First-principles data

hydroxylated m-ZrO₂(-111) with 4.5 × 10¹⁴ bridging OH/cm², reaction C4H12NOSi* + H2O → C4H13NOSi + OH* at a full inhibitor layer of bis(dimethylamino)dimethylsilane (bound by SiMe2(NMe2)2 + H* → SiC4H12N* + C2H7N; 2.3 per nm²), 1.33 nm² slab cell, gas phase at 10 Pa | transition-state theory on optB88-vdW//r2SCAN+rVV10 (remark: r2SCAN+rVV10 missed its lab check on layers' densities and losses) | k_B T² d ln k_des/dT for the gaseous product at 250 °C: 1.43 eV | log10 of the rate coefficient for desorption of the gaseous product in s⁻¹ at 250 °C: 4.2